Computed values

With GGA-PBE, we obtain for a 2D sheet of SeTeW (remark: doubtful) an ionization potential (IP) of 4.68 eV.
Calculations on the (010) face of Al₂As₅GaIn₂ (Cm, #8) (4.1 Å film) with GGA-PBEsol yield an E_surf of 0.55 J/m2.
With rev-vdW-DF2, we obtain for Ge₃Mn₈Ru₄Si (P4̄3m, #215) (remark: doubtful) a magnetic moment per atom of 0.50 μ_B/atom.
With PBE+D4, we obtain for the (11-20) surface of Sr2AgAuBi2 (P-6m2) (4.9 Å film) a calculated smallest direct gap of 0.674 eV.